Computed values

1. MgGaAlSnAs4 [Pc]: AMSET (on r2SCAN's bands) mobility of electrons in the cell 1059.9 cm²/(V s), mobility of holes in the cell 130.3 cm²/(V s)
2. defect chalcopyrite HgGa2S4: hybrid DFT (HSE06) calculated least direct gap 2.66 eV, calculated band gap with spin-orbit coupling 2.64 eV [observed: smallest direct gap 2.84 eV (thiogallate, 300 K, optical), band gap 2.84 eV (defect chalcopyrite, 298 K)]
3. LaCmAu2 [#59]: DFT (r2SCAN) density 12.24 g/cm³, energy above competing phases 9 meV/atom, cohesive energy 4.49 eV/atom, states at Fermi level 0.65 per eV per atom
4. YMg3N3 [#160]: DFT (r2SCAN) density 3.67 g/cm³, energy above competing phases 75 meV/atom, cohesive energy 4.52 eV/atom
5. Fe3AlC [#166]: DFT (r2SCAN) density 6.18 g/cm³, energy above competing phases 118 meV/atom, cohesive energy 5.07 eV/atom, states at Fermi level 0.64 per eV per atom
6. CeMoO3 [#62]: r2SCAN+U (remark: not an altermagnet, but too close in energy to one to be ranked) spin polarisation of a current along its best direction 0.00 %, largest altermagnetic splitting 0.00 eV, mean altermagnetic splitting 0.000 eV
7. In2O [#63]: DFT (r2SCAN) volume 21.3 Å³/atom
8. SrCoPd [#164]: DFT (r2SCAN) volume 25.2 Å³/atom
9. Fe3Se4 [#12], (101) surface plane: DFT (r2SCAN) work function 5.10 eV
10. Ag2SeO3 [P21/c], (011) surface: DFT (r2SCAN) ionization potential 5.60 eV
11. Na2SnO3 [C2/c]: hybrid DFT (HSE06) volume 12.1 Å³/atom
12. LaFe5P3 [#99]: DFT (r2SCAN) formation energy -0.51 eV/atom